reaction Ti(CH3CH(CH3)O)4* → Ti(CH3CH(CH3)O)3* + CH3CH(CH3)O* on Si-terminated C54-TiSi2(111) precovered with 7.7 CH3 per nm², surface cell area 1.82 nm² | rev-vdW-DF2 (remark: the surface itself rearranges; the layer rearranges into a higher form than its reference, and a lower one may exist; a lower path, on which other bonds change too, may exist) | Ti-O distance in the transition state (breaking bond) 2.12 Å | magnitude of the transition state's imaginary frequency (rigid slab) 42 cm-1 | net Bader charge on the adsorbate in the transition state -0.24 e | zero-point correction to the forward barrier 0.04 eV